First-principles data

With hybrid DFT (HSE06), we obtain for Ir₄BiSb₃P₄ [No. 1] an energy of mixing from IrSbP and IrBiP in the P21/c structure of 6.273 meV/atom.